Calculated properties

[r²SCAN] GaNO₂Zn₂ (Cmc2₁), partner: Ag(111), face: (1 1 0): adhesion work on the Ag(111) surface (r2SCAN meta-GGA) = 0.76 J/m2, adhesion-to-cohesion ratio for contact with silver (111) at the r²SCAN level = 0.42